TiBr4 adsorbed on a full inhibitor layer of butanethiol (bound by BuSH → C4H9S* + ½ H2; 5.6 per nm²), less one molecule per cell, on bare TiN(100) slab (1.78 nm² supercell) was studied in r2SCAN+rVV10 (remark: not checked against measurements; the reference layer relaxed to a lower form), where its molecular adsorption energy (negative if bound) equals -0.49 eV. Within r2SCAN+rVV10, HfCl4 adsorbed on a full inhibitor layer of (3-aminopropyl)triethoxysilane (bound by APTES → SiC7H18NO2* + C2H5O*; 1.3 per nm²), less one molecule per cell, on bare tungsten(110) (1.48 nm² supercell) (remark: not checked against measurements) is found to have a molecular adsorption energy (negative if bound) of -3.29 eV. Bis(ethylbenzene)molybdenum adsorbed on amorphous Si2N2O with 1.7 NH2, 3.4 OH and 3.4 NH per nm² (1.18 nm² cell) was studied in optB88-vdW//r2SCAN+rVV10 (remark: not checked against measurements; one patch of a glass that a learned potential made; the slab has a lower form), where its molecular adsorption energy (negative if bound) equals -1.13 eV. Within r2SCAN+rVV10, Si(NCO)4 adsorbed on a full inhibitor layer of aniline (bound by aniline → C6H6N* + ½ H2; 5.4 per nm²), less one molecule per cell, on bare Cu(111) (1.48 nm² cell) (remark: not checked against measurements) is found to have a molecular adsorption energy (negative if bound) of -0.47 eV. Within optB88-vdW//r2SCAN+rVV10, (2,4-dimethylpentadienyl)(ethylcyclopentadienyl)ruthenium adsorbed on bare cobalt(0001) (0.84 nm² supercell) (remark: not checked against measurements; a lower, reacted state exists) is found to have a molecular adsorption energy (negative if bound) of -1.16 eV. Within rev-vdW-DF2//r2SCAN+rVV10, dicarbonyl(cyclopentadienyl)cobalt adsorbed on a full inhibitor layer of acetic acid (bound by AcOH → C2H3O2* + ½ H2; 7.6 per nm²) on bare Ru(0001) (1.57 nm² cell) (remark: not checked against measurements) is found to have a molecular adsorption energy (negative if bound) of -0.37 eV. Within rev-vdW-DF2//r2SCAN+rVV10, MoCl5 adsorbed on a full inhibitor layer of aniline (bound by aniline + OH* → C6H6N* + H2O; 4.6 per nm²) on hydroxylated m-HfO₂(1̄11) (2.3 terminal OH/nm², 2.3 bridging OH/nm²) (1.31 nm² supercell) (remark: not checked against measurements) is found to have a molecular adsorption energy (negative if bound) of -0.55 eV. H2 adsorbed on amorphous MoO3 with 4.1 OH per nm² (a model of molybdenum's native oxide), carrying the product of Ru(PhEt)(Et-chd) → Ru(PhEt)* + Et-chd (1.46 nm² supercell) was studied in optB88-vdW//r2SCAN+rVV10 (remark: not checked against measurements; a structure isn't fully relaxed; includes a rearrangement of the surface; its electronic state is in doubt; one patch of a glass that a learned potential made; the precursor's own reaction is doubtful), where its molecular adsorption energy (negative if bound) equals -0.19 eV. Within optB88-vdW//r2SCAN+rVV10, tris(acetylacetonato)ruthenium adsorbed on OH-terminated amorphous Al₂O₃ (7.2 OH nm⁻²) (2.22 nm² supercell) (remark: not checked against measurements; a lower, reacted state exists; one patch of a glass that a learned potential made; the slab has a lower form) is found to have a molecular adsorption energy (negative if bound) of -1.82 eV. Tris(tert-butoxy)(hydroxy)silane adsorbed on a full inhibitor layer of (dimethylamino)trimethylsilane (bound by SiMe3(NMe2) + H* → SiC3H9* + C2H7N; 2.8 per nm²) on OH-terminated amorphous SiO₂ (4.1 OH nm⁻²) (1.45 nm² supercell) was studied in r2SCAN+rVV10 (remark: not checked against measurements; one patch of a glass that a learned potential made; the slab has a lower form), where its molecular adsorption energy (negative if bound) equals -0.74 eV. MoO2Cl2 adsorbed on a full inhibitor layer of (dimethylamino)trimethylsilane (bound by SiMe3(NMe2) → SiC5H14N* + ½ H2; 1.9 per nm²) on bare iridium(111) (1.59 nm² supercell) was studied in r2SCAN+rVV10 (remark: not checked against measurements), where its molecular adsorption energy (negative if bound) equals -1.01 eV. H2 adsorbed on Si(100)-(2×1), with one H on each dimer atom, carrying the product of Si-H* + Ru(cymene)(chd) → Si-Ru(cymene)(chd·H)* (1.18 nm² supercell) was studied in HSE06-D3(BJ)//r2SCAN+rVV10 (remark: not checked against measurements; the precursor's own reaction is doubtful), where its molecular adsorption energy (negative if bound) equals -0.09 eV. Within HSE06-D3(BJ)//r2SCAN+rVV10, H2 adsorbed on amorphous WO3 with 4.1 OH per nm² (a model of tungsten's native oxide), carrying the product of O-H* + Ru(dmbd)(CO)3 → O-Ru(CO)3(dmbd·H)* (1.46 nm² cell) (remark: not checked against measurements; one patch of a glass that a learned potential made) is found to have a molecular adsorption energy (negative if bound) of -0.15 eV. Within r2SCAN+rVV10, bis(ethylcyclopentadienyl)ruthenium adsorbed on (0001)-oriented β-Si₃N₄ surface exposing 6.0 Si-H sites/nm² and 6.0 NH sites/nm² (1.50 nm² supercell) (remark: not checked against measurements) is found to have a molecular adsorption energy (negative if bound) of -0.75 eV. Within r2SCAN+rVV10, MoCl5 adsorbed on a full inhibitor layer of aniline (bound by aniline + OH* → C6H6N* + H2O; 3.6 per nm²), less one molecule per cell, on wurtzite CoO(0001) with 5.7 bridging OH per nm² (a model of cobalt's native oxide) (1.40 nm² cell) (remark: not checked against measurements; includes a rearrangement of the surface; the reference layer relaxed to a lower form) is found to have a molecular adsorption energy (negative if bound) of -2.42 eV. H2 adsorbed on a full inhibitor layer of iodoethane (bound by EtI → C2H5* + I*; 2.6 per nm²) on bare molybdenum(110) (1.54 nm² supercell) was studied in r2SCAN+rVV10 (remark: this method missed its lab check on layers' densities and losses), where its molecular adsorption energy (negative if bound) equals -0.05 eV. Within rev-vdW-DF2//r2SCAN+rVV10, tetrakis(dimethylamido)hafnium adsorbed on a full inhibitor layer of aniline (bound by aniline → C6H6N* + ½ H2; 3.4 per nm²) on bare WC(0001), ending in W (0.88 nm² cell) (remark: not checked against measurements; crowded by its periodic images; the layer has a lower form) is found to have a molecular adsorption energy (negative if bound) of -0.86 eV. H2 adsorbed on Cu2O(100) with 5.6 bridging OH per nm² (a model of copper's native oxide), carrying the product of Mo(C6H6)2 → C12H11Mo* + H* (by C-H scission) (1.43 nm² supercell) was studied in r2SCAN+rVV10 (remark: not checked against measurements; the precursor's own reaction is doubtful), where its molecular adsorption energy (negative if bound) equals -0.11 eV. Within rev-vdW-DF2//r2SCAN+rVV10, bis(ethylcyclopentadienyl)ruthenium adsorbed on a full inhibitor layer of (dimethylamino)trimethylsilane (bound by SiMe3(NMe2) → SiC5H14N* + ½ H2; 2.0 per nm²), less one molecule per cell, on bare rhodium(111) (0.99 nm² supercell) (remark: not checked against measurements; crowded by its periodic images; its electronic state is in doubt; r2SCAN+rVV10's magnetism here may be an artefact) is found to have a molecular adsorption energy (negative if bound) of -0.95 eV.